Calculated properties

crystal & space group & case & theory & VBM depth below vacuum [eV] \\
\hline
CrSBr (chromium sulfide bromide) & Pmmn & freestanding sheet, thickness of 2 layers & HSE03 & 6.79 \\